Formula; System; Theory; Remark; Result
Al/Ni-terminated NiAl(110): Al(Me-amd)Cl2* -> AlCl2* + Me-amd*; Me-amd: N,N'-dimethylacetamidinate; harmonic transition-state theory on rev-vdW-DF2; this method missed its lab check on barriers; "log10 of the forward rate constant in s⁻¹ at 200 °C 8.2; log10 of the forward rate constant in s⁻¹ at 300 °C 8.9; log10 of the forward rate constant in s⁻¹ at 400 °C 9.4; log10 of the reverse rate coefficient in s⁻¹ per surface site at 300 °C, for unit coverages of the reacting species 11.5; log10 of the reaction probability per gas-surface collision at 300 °C 0.0"
the reaction CCHC(C)CHC* → CCHCCHC* + C* on Ru(10-11); -; harmonic transition-state theory on optB88-vdW//rev-vdW-DF2; the same calculation in rev-vdW-DF2 missed its lab check on barriers; "log10 of the forward rate constant in s⁻¹ at 200 °C -3.4; log10 of the forward rate constant in s⁻¹ at 300 °C -0.4; log10 of the forward rate constant in s⁻¹ at 400 °C 1.7; log10 of the reverse rate coefficient in s⁻¹ per surface site at 300 °C, for unit coverages of the reacting species -1.8"
CH2NH(a) → CH2N(a) + H(a) on TiN(100)-N/Ti; -; harmonic transition-state theory on optB88-vdW//rev-vdW-DF2; the same calculation in rev-vdW-DF2 missed its lab check on barriers; "log10 of the forward rate constant in s⁻¹ at 200 °C 2.1; log10 of the forward rate constant in s⁻¹ at 300 °C 4.0; log10 of the forward rate constant in s⁻¹ at 400 °C 5.4; log10 of the reverse rate coefficient in s⁻¹ per surface site at 300 °C, for unit coverages of the reacting species 7.2; log10 of the reaction probability per gas-surface collision at 300 °C -3.3"
the reaction SiHBr3* → SiBr3* + H* on Si-terminated C49-TiSi2(021) (axes a < c < b); -; harmonic transition-state theory on optB88-vdW//rev-vdW-DF2; the same calculation in rev-vdW-DF2 missed its lab check on barriers; "log10 of the forward rate constant in s⁻¹ at 200 °C 10.9; log10 of the forward rate constant in s⁻¹ at 300 °C 11.2; log10 of the forward rate constant in s⁻¹ at 400 °C 11.4; log10 of the reverse rate coefficient in s⁻¹ per surface site at 300 °C, for unit coverages of the reacting species 3.4; log10 of the reaction probability per gas-surface collision at 300 °C -1.3"
reaction of adsorbed hfac with adsorbed N2H4 to give adsorbed Hhfac and adsorbed NH2NH on Rh(211); Hhfac: hexafluoroacetylacetone (enol), hfac: hexafluoroacetylacetonate; harmonic transition-state theory on RPBE//rev-vdW-DF2; a lower minimum lies just before the saddle; "base-10 logarithm of the per-site forward rate constant in s⁻¹ at 200 °C and unit coverages 11.7; base-10 logarithm of the per-site forward rate constant in s⁻¹ at 300 °C and unit coverages 11.8; base-10 logarithm of the per-site forward rate constant in s⁻¹ at 400 °C and unit coverages 11.9"
Cl loss from SiCl2OC(CH3)(CHC(CH3)(O))* to form SiClOC(CH3)(CHC(CH3)(O))* + Cl* on PtSi(011) (Si-terminated, axis convention b < a < c); -; harmonic transition-state theory on optB88-vdW//rev-vdW-DF2; "the same calculation in rev-vdW-DF2 missed its lab check on barriers; the barrier may be far too high, as the path may not begin at the reactant's lowest pose"; "log10 of the forward rate constant in s⁻¹ at 200 °C 7.7; log10 of the forward rate constant in s⁻¹ at 300 °C 8.6; log10 of the forward rate constant in s⁻¹ at 400 °C 9.2; log10 of the reverse rate coefficient in s⁻¹ per surface site at 300 °C, for unit coverages of the reacting species 6.0"
reaction Ir(CH2CHCHCH2)(Cp)* + O* → Ir(cyclo[CCHCHCHCH])(CH2CHCHCH2)* + OH* on Ir(211); -; harmonic transition-state theory on optB88-vdW//rev-vdW-DF2; "the same calculation in rev-vdW-DF2 missed its lab check on barriers; the barrier may be far too high, as the path may not begin at the reactant's lowest pose"; "base-10 logarithm of the per-site forward rate constant in s⁻¹ at 200 °C and unit coverages 0.4; base-10 logarithm of the per-site forward rate constant in s⁻¹ at 300 °C and unit coverages 2.6; base-10 logarithm of the per-site forward rate constant in s⁻¹ at 400 °C and unit coverages 4.2; log10 of the reverse rate coefficient in s⁻¹ per surface site at 300 °C, for unit coverages of the reacting species -11.2"
reaction Cu(hfac)(cod)* → Cu(cod)* + hfac* on Cu(111); cod: 1,5-cyclooctadiene, hfac: hexafluoroacetylacetonate; harmonic transition-state theory on RPBE//rev-vdW-DF2; "no saddle was found on the path; the reactant is unbound in this method, so this means little"; "log10 of the forward rate constant in s⁻¹ at 200 °C 1.8; log10 of the forward rate constant in s⁻¹ at 300 °C 3.8; log10 of the forward rate constant in s⁻¹ at 400 °C 5.3"
AlH(CH3)2I_ad → Al(CH3)2I_ad + H_ad on Al-terminated γ-TiAl (110); -; harmonic transition-state theory on r2SCAN+rVV10//rev-vdW-DF2; "the same calculation in rev-vdW-DF2 missed its lab check on barriers; an adsorbate has partly split; the slab's lower magnetic state isn't used; a reactant or product has no intact minimum"; "log10 of the forward rate constant in s⁻¹ at 200 °C 13.0; log10 of the forward rate constant in s⁻¹ at 300 °C 13.1; log10 of the forward rate constant in s⁻¹ at 400 °C 13.1"
the reaction Hdmap* → dmap* + H* on Si-terminated NiSi2(111); Hdmap: 1-dimethylamino-2-propanol, dmap: 1-dimethylamino-2-propoxide; harmonic transition-state theory on RPBE//rev-vdW-DF2; -; "log10 of the forward rate constant in s⁻¹ at 200 °C 5.3; log10 of the forward rate constant in s⁻¹ at 300 °C 6.4; log10 of the forward rate constant in s⁻¹ at 400 °C 7.2; log10 of the reverse rate coefficient in s⁻¹ per surface site at 300 °C, for unit coverages of the reacting species -0.9; log10 of the reaction probability per gas-surface collision at 300 °C -12.9"
W(C2H5)F(a) → W(C2H5)(a) + F(a) on the W(110) facet; -; harmonic transition-state theory on optB88-vdW//rev-vdW-DF2; the same calculation in rev-vdW-DF2 missed its lab check on barriers; "log10 of the forward rate constant in s⁻¹ at 200 °C 1.2; log10 of the forward rate constant in s⁻¹ at 300 °C 3.2; log10 of the forward rate constant in s⁻¹ at 400 °C 4.6; log10 of the reverse rate coefficient in s⁻¹ per surface site at 300 °C, for unit coverages of the reacting species 10.7"
cleavage of iodine from surface-bound SiHI, with SiH and I both staying adsorbed, on tetragonal MoSi2(112) terminated by silicon; -; harmonic transition-state theory on optB88-vdW//rev-vdW-DF2; "the same calculation in rev-vdW-DF2 missed its lab check on barriers; the surface itself rearranges"; "log10 of the forward rate constant in s⁻¹ at 200 °C 10.8; log10 of the forward rate constant in s⁻¹ at 300 °C 11.2; log10 of the forward rate constant in s⁻¹ at 400 °C 11.4; log10 of the reverse rate coefficient in s⁻¹ per surface site at 300 °C, for unit coverages of the reacting species 8.8"